First-principles data

With r2SCAN ΔSCF on r2SCAN+rVV10 geometries, we obtain for a surface O atom (bonded to Al, and to Mo of the adsorbate; 0.6 Å above the adsorbate-free surface's top heavy atom) beside the adsorbed product of the step O-H* + MoF6 → O-MoF5* + HF on surface-hydroxylated (0001) α-Al2O3 (areal density of bridging OH = 15.3 nm⁻²) (areal coverage of 0.73 per square nanometer) (remark: its lab check passed, but had no case like this; the product may have lower forms) an O 1s core-level shift excluding final-state screening, relative to the same line of the substrate of 2.68 eV.
With r2SCAN ΔSCF on r2SCAN+rVV10 geometries, we obtain for an O atom (bonded to O and Si of the surface) of adsorbed atomic O on amorphous SiO2 with 4.1 OH per nm² (coverage 0.69 per nm²) (remark: its lab check passed, but had no case like this; one small patch, and a learned potential made the glass; the surface is metastable, as it has a lower form; a bond of the surface opens) an O 1s core-level shift excluding final-state screening, relative to the same line of the substrate of 1.64 eV.
Calculations on an O atom (bonded to H and O; donating an H bond to O) of intact adsorbed H2O2 on pristine surface of amorphous InGaZnO4 (areal coverage of 0.86 per square nanometer) with r2SCAN ΔSCF on r2SCAN+rVV10 geometries (remark: not checked against measurements; one small patch, and a learned potential made the glass; at best metastable, as a reacted form is lower) yield an initial-state part of the O 1s shift (relative to O bonded to H and O in gaseous H2O2) of 0.21 eV.
Calculations on an O atom (bonded to C) of intact adsorbed CO2 on adsorbate-free Si(100) with buckled Si-Si dimers in a p(2×2) arrangement (areal coverage of 0.85 per square nanometer) with r2SCAN ΔSCF on r2SCAN+rVV10 geometries (remark: not checked against measurements) yield an O 1s CLS in the initial-state approximation, relative to O bonded to C in isolated CO2 molecules of -1.97 eV.
Calculations on an O atom (bonded to O and 2 Hf of the surface) of adsorbed atomic O on a-HfO2 (6.7 OH/nm²) (areal coverage of 0.84 per square nanometer) with r2SCAN ΔSCF on r2SCAN+rVV10 geometries (remark: its lab check passed, but had no case like this; one small patch, and a learned potential made the glass; a bond of the surface opens) yield an O 1s core-level shift excluding final-state screening, relative to the same line of the substrate of 1.83 eV.
Calculations on an O atom (bonded to 2 Si at 1.63 to 1.66 Å with an angle of 140°; 3.9 Å from the defect's centre; 0.8 Å into the amorphous SiO2 from the interface) at a Si dangling bond (backed by three Si, a centre of the Pb family) (charge 0; spin moment 1 μB; 0.9 Å into the Si from the interface) in a stack of SiO2 on Si(111) with PBEsol ΔSCF on HSE06 geometries (remark: atoms' shifts narrowly missed their lab check; one small model of the interface) yield a contribution of initial-state effects to the oxygen 1s XPS shift compared with the same atom without the defect of -0.02 eV and a screening part of the defect-induced O 1s core-level shift (same atom, with vs. without the defect) of -0.01 eV.